Calculated properties

A neutral vacant Sr site ($\mathrm{Va_{Sr}}$) in Sr$_{2}$AgBi (No. 225) (pure-element reservoirs, 32-atom supercell) was studied in DFT-PBEsol, where its defect formation enthalpy ΔH$_{f}$ equals 2.11 eV.
A neutral vacant Bi site ($\mathrm{Va_{Bi}}$) in K$_{4}$CdBi$_{2}$ (No. 166) (pure-element reservoirs, 28-atom supercell) was studied in r2SCAN+D4, where its defect formation enthalpy ΔH$_{f}$ equals 2.10 eV.
A neutral vacant Ba site ($\mathrm{Va_{Ba}}$) (next to 6 Au and 6 P) in Ba$_{3}$Au$_{2}$Zn$_{2}$P$_{4}$ (No. 164) (pure-element reservoirs, 33-atom supercell) was studied in DFT-r2SCAN, where its defect formation enthalpy ΔH$_{f}$ equals 3.50 eV.
Within DFT (LDA), a neutral vacant S site ($\mathrm{Va_{S}}$) (site 2 of 4) in CaB$_{2}$S$_{4}$ (No. 9) (pure-element reservoirs, 42-atom supercell) (remark: doubtful: it includes the strain energy of another functional's geometry) is found to have a defect formation enthalpy ΔH$_{f}$ of 3.46 eV.
A neutral Hf vacancy (site 2 of 4) in Hf4ZrS9Se (P3m1) (60-atom cell, from the pure elements) was studied in rVV10 (remark: doubtful: the cell, or its vacuum, may be too small for this result), where its defect formation enthalpy ΔH$_{f}$ equals 5.95 eV.
Within DFT-r2SCAN, a neutral Cu-on-Ag antisite defect ($\mathrm{Cu_{Ag}}$) in AgCu$_{4}$In (No. 216) (pure-element reservoirs, 24-atom supercell) is found to have a defect formation enthalpy ΔH$_{f}$ of 0.31 eV.
Within DFT (LDA), the neutral In self-interstitial ($\mathrm{In_{i}}$) in InB$_{4}$PSb$_{4}$ (No. 82) (pure-element reservoirs, 30-atom supercell) (remark: doubtful: it includes the strain energy of another functional's geometry) is found to have a defect formation enthalpy ΔH$_{f}$ of 3.82 eV.
The neutral C self-interstitial ($\mathrm{C_{i}}$) in Hf$_{6}$CN (No. 163) (pure-element reservoirs, 32-atom supercell) was studied in vdW-DF3-opt2 (remark: doubtful: it includes the strain energy of another functional's geometry), where its defect formation enthalpy ΔH$_{f}$ equals -1.76 eV.